[ωB97M-V/SMD//B3LYP-D4] intermediate in the aqueous oxidation of the Si-Si bond of SiF2-Si on an edge of a ten-atom cage cut from silicon and capped with H, as on a (100) face (a cluster model of silicon) by peracetic acid, 3 further explicit waters, etchant at 1 mol/L, multistep oxidation; at this point: adduct: Si–Si(leaving group) Wiberg bond index = 0.90, partial charge on the central Si from IAO population analysis = 1.21 e, IAO partial charge of the leaving silicon atom = -0.03 e, Si-O WBO (newly formed bond) = 0.45
[RPBE//rev-vdW-DF2] elementary step NHNH* → 2NH* on the Ru(0001) surface: intrinsic activation energy of the surface step, from the adsorbed reactant = 0.72 eV, transition-state energy relative to the gas-phase reactant = -0.92 eV
[ωB97M-V//PBE0-D3(BJ)] gas-phase reaction Al(triaz)3 → Al(triaz)2 + triaz, triaz: 1,3-diisopropyltriazenido (remark: not checked against measurements): bond dissociation energy at 298 K (as an enthalpy) = 457.1 kJ/mol, ΔG (298 K, 1 bar) = 378 kJ/mol, ΔG (500 K, 1 bar) = 323 kJ/mol, ΔG (700 K, 1 bar) = 270 kJ/mol
[r²SCAN on HSE06 geometries] monoclinic ZrO2 (space group P21/c), vacancy of O next to a vacancy of O, charge +1, spin 1/2, on the O site with 4 Zr at a mean 2.21 Å and the O site with 3 Zr at a mean 2.09 Å, about C1 symmetry, nucleus: Zr with 5 O at 2.03 to 2.23 Å, 3.47 Å from the atom with the most spin (remark: not checked against measurements): e²qQ/h (⁹¹Zr) = -47.4 MHz
[DFT-HSE06] O vacancy with an extra NH near the interface between amorphous InGaZnO4 and its amorphous SiO2 overlayer (structural model 2), depth in a-InGaZnO4 = 6.6 Å, relative to interface 1 (remark: one site in one model; the glass itself may hold the carrier; the passivant doesn't stay bonded at the defect; this method missed its lab check): +2/+1 CTL referenced to the VBM of amorphous InGaZnO4 = 0.66 eV, +1/0 CTL referenced to the VBM of amorphous InGaZnO4 = 0.81 eV
[ωB97M-V//ωB97X-D3(BJ)] gas-phase S-loss channel [MoO2S]⁺ → [MoO2]⁺ + S (remark: not checked against measurements): dissociation energy at 0 K = 3.12 eV
[TASK on r²SCAN+rVV10 geometries] 2H-MoS2 (P63/mmc) doped on the S site to As/(As + S) = 6.25% (2.3×10²¹ cm⁻³), non-SOC calculation, bulk layered phase, ordered array of charge-neutral dopants, undoped lattice constants from r2SCAN+rVV10 (remark: not checked against measurements): dopant-induced VB edge shift (host-core reference) = 0.244 eV, unfolded spectral weight of the valence band maximum = 90 %, fraction of the valence band edge state on arsenic = 7.1 %, host-core-aligned shift of the conduction band minimum (CBM) with doping = 0.026 eV, unfolded weight at the conduction band edge Ec = 89 %, proportion of the CBM wavefunction residing on As = 0.6 %
[optB88-vdW//rev-vdW-DF2] CH3NCH adsorbate on the Co/Si-terminated CoSi(100) facet (remark: the same calculation in rev-vdW-DF2 missed its lab check): formation energy (gas-phase references: CH4, NH3, H2) = 1.72 eV
[r²SCAN+rVV10] layered Ruddlesden-Popper perovskite Ca3Hf2O7, (001) film at 0% biaxial strain, space group Cmc21, the ideal Ruddlesden-Popper cell's axes a ≤ b (remark: this method missed its lab check; r2SCAN+rVV10 missed a lab check of how strain shifts anatase's soft mode): soft-mode wavenumber along a = 171 cm-1, wavenumber of the soft transverse optical phonon polarised along b = 171 cm-1, soft-mode frequency ωs in the c direction = 129 cm-1, soft-mode fraction of the ionic dielectric constant along a = 0.12, b-axis soft-mode contribution normalized to the b-axis ionic dielectric constant = 0.12, proportion of the ionic dielectric response along c arising from the soft phonon = 0.11
[LAK on r²SCAN geometries] GaAs (F-43m) at a substitutional Si doping level of 3.4×10²⁰ cm⁻³ (Ga-site dopant fraction x = 1.56%), periodically repeated neutral dopants, lattice constants fixed at the undoped r2SCAN values, no SOC (remark: not checked against measurements; the sampled k-points may miss some valleys): EF − E_CBM of the pure host at equal electron concentration with a homogeneous compensating background charge = 0.479 eV
[DD-RSH-CAM] monoclinic HfO2, Al atom occupying a Hf lattice site (remark: this method missed its lab check): maximum stable charge state = 1 e, q_min (lowest stable charge state) = -1 e
[DFT-r2SCAN] amorphous InGaZnO4, O atom (bonded to 2 In, 1 Ga and 1 Zn; 3.55 Å from the defect) at an O vacancy holding one H (charge +1; as H on metal; the missing O was bonded to 1 In and 3 Ga; nearest metals Ga at 2.0 Å, Ga at 2.3 Å, Ga at 2.4 Å, In at 2.5 Å and Ga at 3.7 Å) (remark: such values missed their lab check; a learned potential made the glass): ¹⁷O quadrupole coupling constant (C_Q) = -3.01 MHz, asymmetry parameter of the nuclear quadrupole interaction = 0.44
[LAK on r²SCAN geometries] amorphous oxide with a metal composition of In:Ga:Zn = 4:2:3, O atom (bonded to 3 In and 1 Zn at 1.94 to 2.27 Å), quenched sample no. 5, free of defects (remark: such values missed their lab check; a learned potential made the glass): ¹⁷O quadrupole coupling constant (C_Q) = -1.73 MHz
[scalar-relativistic PBE0] an isolated pair of neutral H and Hf atoms, lowest electronic state found, classical scattering by the repulsive part of the potential, by centre-of-mass energy (remark: not checked against measurements): transport cross section at 100 eV = 1.17 Å², transport cross section at 300 eV = 0.569 Å², transport cross section at 1000 eV = 0.222 Å², transport cross section at 3000 eV = 0.0821 Å²
[r²SCAN+rVV10] tetragonal (P42/nmc) ZrO2 with Ga on 6.25% of the cation sites and compensating vacancies on 1.56% of the O sites, clamped to the polar phase's (111) plane at +2% biaxial strain, in its own lowest orientation, one quasi-random Zr30Ga2O63 cell (remark: the tetragonal cell is distorted, and is tetragonal only on average): mean net Bader charge of Ga = 1.98 e, mean net Bader charge of Zr = 2.69 e, mean net Bader charge of O = -1.34 e
[DFT-HSE06] Hf0.5Zr0.5O2/SiO2 on Si(001), Si atom (bonded to 4 O at 1.62 to 1.64 Å; 1.8 Å into the amorphous SiO2 from the Si/SiO2 interface at the channel's upper face) in a stack (remark: one small model of the interface): ground-state intrinsic atomic orbital (IAO) charge on the silicon atom = 1.83 e
[CCSD(T)//ωB97X-D3(BJ)] gaseous SnOCl2, name: dichlorooxotin (remark: not checked against measurements): first vertical ionization energy = 10.50 eV, adiabatic ionisation energy = 10.04 eV, vertical electron affinity = 1.62 eV, adiabatic electron affinity EA_ad = 2.93 eV, vertical electron detachment energy of the anion = 4.11 eV
[DD-r²SCAN] zinc blende InP (space group F-43m, #216), As atom occupying an In lattice site, most stable geometry for each charge state: (0/1+) level relative to the valence band maximum = 0.93 eV, pressure dependence of the (+1/0) level above EV, d(ET − EV)/dP = 22 meV/GPa, pressure derivative of the (+1/0) level depth below the conduction-band minimum = 66 meV/GPa
[r²SCAN + T-matrix and Boltzmann transport] diamond cubic Si (space group Fd-3m), N on Si's site, charge +1, no free-carrier scattering, 1e20 defects/cm³ (remark: this method missed its lab check on dopants that give free carriers): average defect scattering rate of 1 THz phonons from mass contrast alone = 0.0065 ns⁻¹, average defect scattering rate of 1.5 THz phonons from mass contrast alone = 0.034 ns⁻¹, average defect scattering rate of 2 THz phonons from mass contrast alone = 0.11 ns⁻¹, average defect scattering rate of 3 THz phonons from mass contrast alone = 0.75 ns⁻¹, average defect scattering rate of 4 THz phonons from mass contrast alone = 4.6 ns⁻¹, average defect scattering rate of 6 THz phonons from mass contrast alone = 17 ns⁻¹
[TASK] Si(001)/SiO2 interface, Si dangling bond (backed by three Si, a model of the Pb1 centre) with N in place of the Si near the interface, Si side of interface 2, d = 0.7 Å (remark: one site in one model; shallow levels aren't counted): Fermi-level-independent charge state within the band gap of Si = 0.00 e
[DFT-r2SCAN] N on O's site with added H near the interface of amorphous Al2O3 on bixbyite In2O3(001), 0.1 Å into the bixbyite In2O3 from interface 1 (remark: one site in one model; not checked against measurements): binding energy (positive if bound) relative to interstitial H 7.3 Å into the bixbyite In2O3 (Fermi level at mid-gap of bixbyite In2O3) = 1.26 eV, binding energy (positive if bound) relative to interstitial H 7.3 Å into the bixbyite In2O3 (Fermi level at the CBM of bixbyite In2O3) = 1.66 eV
[ωB97M-V//ωB97X-D3(BJ)] cleavage of the WO–OH bond in gas-phase WO(OH) (remark: not checked against measurements; a ground state's spin is unsure): ΔE_diss(0 K) = 4.77 eV
[r²SCAN+rVV10] W(110) (clean surface), reaction [S]* + Ru(EtCp)2 → EtCp* + [S]Ru(EtCp)* (Ru(EtCp)2 = bis(ethylcyclopentadienyl)ruthenium) at a full inhibitor layer of butanethiol (bound by BuSH → C4H9* + S* + ½ H2; 2.7 per nm²), A = 1.48 nm² per cell (remark: not checked against measurements; a product has no bond to the surface, and might desorb): reaction energy to the adsorbed products, relative to the separated reactants = 1.57 eV
[DD-PBE0 on HSE06 geometries] corundum (Al2O3), interstitial Cu, charge +3, spin 1, about S6 symmetry, nucleus: Cu with 6 O at 1.92 Å, part of the defect and with the most spin (remark: transition-metal guests' couplings missed their lab check; much of the isotropic part may be the PAW potential's error; the orbital term is left out, and may be large): ⁶³Cu isotropic hyperfine constant = -322 MHz